Calculated properties

With RPBE//rev-vdW-DF2, we obtain for Cl adatom on Mo(321) (remark: the same calculation in rev-vdW-DF2 missed its lab check on binding energies) a ΔG_ads (harmonic approximation, 200 °C, 10 Pa) of -3.28 eV, a ΔG_ads (harmonic approximation, 300 °C, 10 Pa) of -3.07 eV and a ΔG_ads (harmonic approximation, 400 °C, 10 Pa) of -2.87 eV.
With r2SCAN+rVV10//rev-vdW-DF2, we obtain for CH₂NH* on Ru(0001) (remark: the same calculation in rev-vdW-DF2 missed its lab check on binding energies) a ΔG_ads (harmonic approximation, 200 °C, 10 Pa) of -0.81 eV, a ΔG_ads (harmonic approximation, 300 °C, 10 Pa) of -0.54 eV and a ΔG_ads (harmonic approximation, 400 °C, 10 Pa) of -0.27 eV.